Computed values

r2SCAN meta-GGA gives Rh on Ga's site in InGaZnO4 in P2/m (with its cations ordered, net spin 0 μB at charge +2 and 1 μB at charge +1) (remark: one charge would lose its carrier to a band) a total mass-weighted distortion ΔQ (+2/+1) of 2.45 amu^½ Å and a maximum ionic displacement between the +2 and +1 charge states of 0.16 angstrom.